{"formula": "lanthanum iron aluminum oxide La3FeAl2O9", "sg": "Cmmm", "case": "-0.8% [010] uniaxial strain", "xc": "GGA-PBEsol", "density of states N(E) averaged over approximately E_F ± 0.4 eV [states/eV per atom]": 0.214, "spin polarization P close to the Fermi level [%]": -78.69, "maximum site-projected spin moment [μB]": 1.055}
{"formula": "Ga2InNAs2", "sg": "P3m1", "xc": "vdW-DF2", "density of states N(E) averaged over approximately E_F ± 0.4 eV [states/eV per atom]": 0.199}
{"formula": "indium selenide In2Se", "sg": "Pnnm", "case": "under an applied pressure of 4 GPa", "xc": "BEEF-vdW", "density of states N(E) averaged over approximately E_F ± 0.4 eV [states/eV per atom]": 0.293}
{"formula": "Mn-Fe-Co-Ni compound MnFeCo3Ni3", "sg": "Cccm", "case": "under biaxial strain of +1% in the (001) plane", "xc": "HSE", "density of states N(E) averaged over approximately E_F ± 0.4 eV [states/eV per atom]": 0.258, "spin polarization P close to the Fermi level [%]": -16.94, "maximum site-projected spin moment [μB]": 3.846}
{"formula": "silver tin antimonide Ag12Sn3Sb", "sg": "Fmm2", "xc": "GGA-PBEsol", "density of states N(E) averaged over approximately E_F ± 0.4 eV [states/eV per atom]": 0.252}
{"formula": "TaW3S4Se4", "sg": "Imm2", "xc": "r²SCAN+D3(BJ)", "density of states N(E) averaged over approximately E_F ± 0.4 eV [states/eV per atom]": 0.263}
{"formula": "cobalt nickel arsenide Co2Ni9As", "sg": "P4/mmm", "case": "under biaxial strain of -1.6% in the (001) plane", "xc": "GGA-PBEsol", "density of states N(E) averaged over approximately E_F ± 0.4 eV [states/eV per atom]": 1.265, "spin polarization P close to the Fermi level [%]": -57.66, "maximum site-projected spin moment [μB]": 1.691, "strain energy E_s [meV/atom]": 5.247, "mean in-plane stress σ_∥ (positive = tensile) [GPa]": -5.193}
{"formula": "lanthanum indium selenide La6InSe8", "sg": "Fm-3m", "xc": "MS-PBEl", "density of states N(E) averaged over approximately E_F ± 0.4 eV [states/eV per atom]": 0.396}
{"formula": "WMnFeGa", "sg": "P4222", "case": "at 15 GPa", "xc": "r²SCAN-L", "density of states N(E) averaged over approximately E_F ± 0.4 eV [states/eV per atom]": 0.466}
{"formula": "Sc-Fe-In-Ga compound Sc8Fe2InGa5", "sg": "I4/mmm", "xc": "AM05", "density of states N(E) averaged over approximately E_F ± 0.4 eV [states/eV per atom]": 0.553}
{"formula": "neptunium silicide NpSi2", "sg": "C2/c", "case": "under biaxial strain of +3% in the (010) plane", "xc": "N12", "density of states N(E) averaged over approximately E_F ± 0.4 eV [states/eV per atom]": 1.683, "maximum site-projected spin moment [μB]": 3.543}
{"formula": "niobium molybdenum selenide NbMoSe5", "sg": "P21/m", "xc": "LDA", "density of states N(E) averaged over approximately E_F ± 0.4 eV [states/eV per atom]": 0.276}
{"formula": "C20H20AsF6O4S12", "sg": "P-1", "case": "at 4 GPa", "xc": "rVV10", "density of states N(E) averaged over approximately E_F ± 0.4 eV [states/eV per atom]": 0.065}
{"formula": "Mn-Pt-Ni compound MnPt3Ni12", "sg": "P4/mmm", "case": "at the lattice parameters of MnCo3Ni12", "xc": "r²SCAN", "density of states N(E) averaged over approximately E_F ± 0.4 eV [states/eV per atom]": 0.958, "spin polarization P close to the Fermi level [%]": -59.60, "maximum site-projected spin moment [μB]": 3.512}
{"formula": "HfZrTi2As2", "sg": "Cmmm", "xc": "r²SCAN", "density of states N(E) averaged over approximately E_F ± 0.4 eV [states/eV per atom]": 0.536, "ΔE vs. I4mm order [meV/atom]": -0.020}
{"formula": "Sr-Ca-Mg-Cu compound SrCaMg2Cu4", "sg": "P4/mmm", "case": "uniaxially strained by +2% along [100], zero transverse strain", "xc": "GGA-PBEsol", "density of states N(E) averaged over approximately E_F ± 0.4 eV [states/eV per atom]": 0.427, "strain energy E_s [meV/atom]": 1.384, "σ (uniaxial, tension positive) [GPa]": 1.397}